Computed values

| crystal | theory | remark | ΔE for 2 monomers → dimer, per dimer [eV] |
|---|---|---|---|
| gaseous In(OCH3)3 | ωB97M-V//r2SCAN+rVV10 | only r2SCAN+rVV10 has a lab check's verdict | -2.43 |